Simulation summary

1. (0001) β-Si3N4 bearing 6.0 Si-H bonds and 6.0 NH groups per nm², etch step (*N)2(*NH)SiH + HF(g) + NH3(g) → (*N)(*NH)SiHF + *NH + NH3(g) (HF breaking the Si-N back bond (to *N), with NH3 as the proton's relay), 1.50 nm² slab model: HSE06-D3(BJ)//r²SCAN+rVV10 (remark: not checked against measurements) pre-reaction coadsorption energy of the two molecules (negative values indicate binding) -1.09 eV, ΔE_rxn with reactants and products at infinite separation 0.06 eV, ΔE_rxn (separated reactants → separated products, best site found) -0.34 eV, adsorbed product complex energy with respect to the isolated reactants -0.26 eV
2. Si-substituted Pca2₁ Hf0.75Zr0.25O2, 3.12% of cation sites, 0 GPa, Hf23Zr8SiO64 quasirandom supercell, single configuration, single domain, 1-axis on the long axis, 3-axis on the polarization vector as defined from cubic fluorite: LDA (remark: not checked against measurements) elastic stiffness constant C44 88 GPa, elastic stiffness constant C55 86 GPa, elastic stiffness constant C66 127 GPa
3. reaction Pt(CH3)2(CO)2* → Pt(CH3)(CO)2* + CH3* on Si-terminated PtSi(011) (axes b < a < c) precovered with 5.7 Cl per nm², lateral cell area: 1.58 nm²: harmonic transition-state theory on r²SCAN+rVV10//rev-vdW-DF2 (remark: the same calculation in rev-vdW-DF2 missed its lab check on clean surfaces' barriers; the surface itself rearranges; may be too fast, as any rise to the separated fragments isn't counted) lg(k_fwd/s⁻¹) at 200 °C -8.2, lg(k_fwd/s⁻¹) at 300 °C -4.8, lg(k_fwd/s⁻¹) at 400 °C -2.4
4. hydroxylated m-HfO2(001) surface with 7.6 nm⁻² of bridging OH, reaction O-H* + O-Mg(C5H5)* → (O)2Mg* + CpH (later ligand exchange; following O-H* + MgCp2 → O-Mg(C5H5)* + CpH; the grafted Mg is bonded to two O and one OH of the surface), lateral cell size 1.06 nm²: RPBE//r²SCAN+rVV10 (remark: r2SCAN+rVV10 missed its lab check on barriers; the path ends above the lowest product, and the step's own rise may be far lower) effective barrier with desorption included (largest climb from any state to a later one along the reaction path) 1.55 eV
5. pristine (010) surface of β-Ga2O3, ordered monolayer of the carboxylic acid C7H6O2 (R-COOH → RCOO* + H*, R = phenyl, H* on a surface anion): BEEF-vdW on rev-vdW-DF2 geometries (remark: not checked against measurements; the uncoated surface has a lower, rebuilt form; a small difference, which magnifies errors) ΔE_rxn per additional molecule for a coverage change from 1.46 to 2.91 nm⁻² (exothermic if negative) -2.1 eV, ΔE_rxn per additional molecule for a coverage change from 2.91 to 4.37 nm⁻² (exothermic if negative) -1.8 eV
6. amorphous In-Ga oxide (In:Ga = 2:1), O atom (bonded to 3 In at 2.05 to 2.11 Å), defect-free, quenched sample 3: r2SCAN (remark: such values missed their lab check; a learned potential made the glass) electric quadrupole coupling constant C_Q of the O-17 nucleus 4.84 MHz, asymmetry parameter of the nuclear quadrupole interaction 0.41
7. wurtzite GaN (space group P6_3mc), S–F complex (S_N–F_i), charge 0, Cs symmetry, atom: the defect's F, with 3 Ga, 5 N and 1 S as neighbours: r2SCAN single-atom spring constant k_max along the stiffest direction with all other atoms clamped 15.1 eV/Å², middle eigenvalue of the on-site force-constant matrix with all other atoms held fixed 14.5 eV/Å², smallest eigenvalue of the on-site force-constant matrix with all other atoms held fixed 11.0 eV/Å²
8. amorphous-phase HfOF2, reaction HfI2* + F* + SiI4(g) → HfI3* + SiFI3(g) at a top Hf atom (originally bonded to 6 F), A = 1.39 nm² per surface cell: HSE06-D3(BJ)//r²SCAN+rVV10 (remark: not checked against measurements; a state may be metastable; one site of one small amorphous model) reaction energy for uptake of the ligand -0.14 eV
9. V_O + S near the interface of amorphous Al2O3 on beta-Ga2O3(-201), 1.1 angstroms inside the Al2O3 (amorphous) from interface 1: HSE06 (remark: one site in one model; a lower structure may be missing; the passivant doesn't stay bonded at the defect; includes a wider rearrangement of the stack; its depth differs with its charge; not checked against measurements) binding energy (positive if bound) relative to a free S atom (Fermi level at the VBM of β-Ga2O3) 9.66 eV, binding energy (positive if bound) relative to a free S atom (Fermi level at mid-gap of β-Ga2O3) 2.21 eV
10. OH-terminated amorphous InGaZnO4 (6.9 OH nm⁻²), reaction O-H* + SnMe(NMe2)3 → O-SnMe(NMe2)2* + HNMe2 (first ligand exchange), lateral cell size 1.16 nm²: r²SCAN+rVV10 (remark: one patch of a glass that a learned potential made) Sn–O interatomic distance for the new bond in the product structure 2.05 Å
11. antiparallel-stacked heterobilayer of MgCl2 atop GaS with the stacking sequence AbbA CbA, stacking order: bottom → top, anions: uppercase, in-plane lattices: strained to match: HSE06 on r²SCAN+rVV10 geometries (remark: not checked against measurements) vacuum-aligned VBM (upper-side vacuum as zero, at 0.25 of the Γ-to-K path) -6.670 eV, projected weight of the highest-energy valence band state on layer 1 from the bottom 98 %, projected weight of the highest-energy valence band state on layer 2 from the bottom 2 %, CBM energy at the M point referenced to the top-surface vacuum level -3.474 eV, layer 1 contribution to the CBM (layers counted from the bottom) 100 %, layer 2 contribution to the CBM (layers counted from the bottom) 0.00 %
12. amorphous GaZnO_x (Ga/Zn = 1/5), Zn atom (bonded to 4 O; to 3 O without the defect; 2.54 Å from the defect) at interstitial H (charge +1; as a hydroxyl; nearest metals Zn at 2.4 Å, Zn at 2.5 Å, Zn at 2.6 Å, Zn at 2.6 Å and Ga at 2.8 Å): HSE06 on r²SCAN geometries (remark: such values missed their lab check; a learned potential made the glass) ⁶⁷Zn C_Q 28.3 MHz